Calculated properties

formula  space group  method  result
BaPb(BO3)2  R-3  r2SCANh  net spin moment 0.0 Bohr magnetons per atom
ScBr2Cl  C2/m  Boltzmann equation in r2SCAN+rVV10  relative coherence contribution to the lattice thermal conductivity at 300 K (BTE, r2SCAN) 6.00 %; ratio of maximum to minimum directional lattice thermal conductivity at 300 K from the Boltzmann transport equation with the r2SCAN functional 4.22; lattice thermal conductivity along the least conductive direction at 300 K (dispersion-corrected r2SCAN) 0.67 W m-1 K-1; mean fractional phonon linewidth ⟨Γ/ω⟩ at T = 300 K from vdW-corrected r²SCAN 2.4 %; lattice thermal conductivity (κxx + κyy + κzz)/3 at 300 K (r2SCAN, BTE) 1.93 W m-1 K-1